We ran DFT-HSE06 on a complex of the oxygen interstitial and germanium substituting for silicon in β-Si3N4 (#176) (charge -1, spin 1/2, about C1 symmetry, nucleus: N with 2 Si at 1.71 to 1.78 Å and 1 Ge at 1.82 Å, 2.17 Å from the atom with the most spin) (remark: this charge is never the stable one) and found that its ¹⁴N isotropic hyperfine coupling constant is 8.84 MHz, its ¹⁴N anisotropic hyperfine constant b (A∥ = a + 2b) is 12.0 MHz, its integrated spin magnetization in the atom's Voronoi volume is 0.201 electrons, its net s-electron spin within the atom's projector augmented-wave sphere is 0.006 electrons and its l = 1 component of the spin population in the atom's PAW sphere is 0.148 electrons. We ran DFT-HSE06 on a complex of the hydrogen interstitial and carbon substituting for nitrogen in wurtzite AlN (charge -1, spin 1/2, about Cs symmetry, nucleus: N with 4 Al at 1.87 to 1.90 Å, 2.62 Å from the atom with the most spin) (remark: this charge is never the stable one) and found that its ¹⁴N isotropic hyperfine coupling constant is 8.16 MHz, its ¹⁴N anisotropic hyperfine constant b (A∥ = a + 2b) is 1.61 MHz, its ¹⁴N nuclear quadrupole coupling constant is 0.10 MHz, its quadrupolar asymmetry parameter ηQ is 0.47, its integrated spin magnetization in the atom's Voronoi volume is 0.031 electrons and its net s-electron spin within the atom's projector augmented-wave sphere is 0.003 electrons. When a complex of a silicon-site vacancy and fluorine substituting for oxygen in sinoite (Si2N2O) (charge -1, spin 1, about C1 symmetry, nucleus: N with 2 Si at 1.68 to 1.69 Å, with the most spin) is calculated with DFT-HSE06, the ¹⁴N isotropic hyperfine coupling constant is 24.9 MHz, the ¹⁴N anisotropic hyperfine constant b (A∥ = a + 2b) is 18.5 MHz, the ¹⁴N nuclear quadrupole coupling constant is 5.34 MHz, the quadrupolar asymmetry parameter ηQ is 0.65, the integrated spin magnetization in the atom's Voronoi volume is 0.794 electrons and the net s-electron spin within the atom's projector augmented-wave sphere is 0.028 electrons. We ran PBEsol on HSE06 geometries on Ga on N's site in wurtzite GaN (P63mc) (charge +3, spin 1/2, about Cs symmetry, nucleus: N with 4 Ga at 1.93 to 1.96 Å, 2.91 Å from the atom with the most spin, mean of 2 alike) (remark: this charge is never the stable one) and found that its ¹⁴N isotropic hyperfine coupling constant is 22.1 MHz, its ¹⁴N anisotropic hyperfine constant b (A∥ = a + 2b) is 4.47 MHz, its ¹⁴N nuclear quadrupole coupling constant is 0.42 MHz and its integrated spin magnetization in the atom's Voronoi volume is 0.092 electrons.